DFT results

Sr2Sc2Bi2S(100) surface [I4/mmm], slab thickness = 4.9 Å by PET-MAD-S 1.6 (machine-learned potential) => surface energy 0.7 J/m2
CsSnBi [P63mc], (10-10) surface, 7.9 Å film by DFT-r2SCAN => surface energy 0.4 J/m2
ordered Ga0.8Al0.2P0.6As0.4(11-20) surface [R3m], slab thickness = 5.9 Å by DFT-HSE06 => surface energy 0.8 J/m2
Nb6Mo5Cu(001) surface [Immm], slab thickness = 20.2 Å by DFT-HSE06 (remark: doubtful: it includes the strain energy of another functional's geometry) => surface energy 3.0 J/m2
Sc2ZrZn(110) surface [P4/mmm], slab thickness = 4.5 Å by HISS (remark: doubtful: it includes the strain energy of another functional's geometry) => surface energy 1.3 J/m2
In3PAs2(100) surface [Imm2], slab thickness = 4.3 Å by PET-MAD-S 1.6 (machine-learned potential) => surface energy 0.5 J/m2
triclinic CuWO4(110) surface, slab thickness = 3.4 Å by DFT-r2SCAN (remark: not the ground state) => surface energy 0.5 J/m2
RhSn2(101) surface [I4/mcm], slab thickness = 6.4 Å by DFT-PBEsol => surface energy 1.0 J/m2
CsCu5Se3(100) surface [Pmma], slab thickness = 5.0 Å by vdW-DF2 (remark: doubtful: it includes the strain energy of another functional's geometry) => surface energy 0.4 J/m2
ordered In0.2Ga0.2Al0.6Sb(010) surface [Imm2], slab thickness = 8.8 Å by PBEsol+D3(BJ) (remark: doubtful: it includes the strain energy of another functional's geometry) => surface energy 0.8 J/m2
ZrPt5Zn4 [P4/mmm], (110) surface, 4.1 Å film by DFT (LDA) (remark: doubtful: it includes the strain energy of another functional's geometry) => surface energy 2.2 J/m2
L21 GdCu2In(110) surface, slab thickness = 7.0 Å by DFT-PBEsol => surface energy 1.3 J/m2
Gd2B3C2(010) surface [Cmmm], slab thickness = 6.8 Å by DFT-PBEsol => surface energy 3.5 J/m2
MgCd2SSe2 [Cmc21], (010) surface, 10.9 Å film by HISS (remark: doubtful: it includes the strain energy of another functional's geometry) => surface energy 0.4 J/m2
YAuBi2 [P4/nmm], (100) surface, 9.2 Å film by PET-OMat-S (machine-learned potential) => surface energy 0.5 J/m2
Sr3PdP4 [Immm], (010) surface, 13.6 Å film by DFT-PBEsol => surface energy 1.0 J/m2
wurtsalt ZnZrN2 [P3m1], (11-20) surface, 8.2 Å film by DFT-PBEsol => surface energy 1.6 J/m2
Pd3Au4(010) surface [Immm], slab thickness = 5.9 Å by MACE-MPA-0 (machine-learned potential) => surface energy 1.3 J/m2
Ba5Sr4Mg(101) surface [P4/mmm], slab thickness = 12.9 Å by vdW-DF-cx (remark: doubtful: it includes the strain energy of another functional's geometry) => surface energy 0.7 J/m2
SrNiCu2(11-20) surface [R3m], slab thickness = 4.1 Å by DFT-PBEsol => surface energy 1.2 J/m2
MnFe3Co3(11-20) surface [R3m], slab thickness = 4.9 Å by DFT-r2SCAN (remark: doubtful) => surface energy 2.2 J/m2
YPd3Au4(100) surface [I4/mmm], slab thickness = 8.1 Å by MACE-MPA-0 (machine-learned potential) => surface energy 1.1 J/m2
Ir8Pt(100) surface [I4/mmm], slab thickness = 16.3 Å by DFT-r2SCAN => surface energy 3.2 J/m2
TiNbSi(10-10) surface [P-62m], slab thickness = 17.6 Å by PET-MAD-S 1.6 (machine-learned potential) => surface energy 2.6 J/m2